Compound  Symmetry  Case  Functional  Remark  Result
Cs2AuH5  I4mm, no. 107  -2% (001) biaxial strain  GGA-PBEsol  -  harmonic mean of the directional hole effective masses 1.166 m_0; E_strain 1.159 meV/atom; direction-averaged in-plane stress σ_ip (positive for tension) -0.354 GPa
RbAgF6  R-3m, no. 166  -  GGA-PBEsol  -  harmonic mean of the directional hole effective masses 4.152 m_0
Ca2ZnAsSb  Cmc21  -  r²SCAN  -  harmonic mean of the directional hole effective masses 0.217 m_0
CaPdO3  P63mc  on the lattice of CaNiO3  r²SCAN+rVV10  doubtful  harmonic mean of the directional hole effective masses 2.140 m_0
ordered YSc0.5Al0.5N2  Pmm2, no. 25  -  TASK  -  harmonic mean of the directional hole effective masses 0.327 m_0
Ba3RhC3N3  P63/m, no. 176  under 4 GPa  GGA-PBEsol  -  harmonic mean of the directional hole effective masses 1.098 m_0
Rb2SiH6  Fm-3m  -  vdW-DF2  -  harmonic mean of the directional hole effective masses 1.520 m_0
InAl2P3  C2/m  at 0.5 GPa  GGA-PBEsol  doubtful  harmonic mean of the directional hole effective masses 0.332 m_0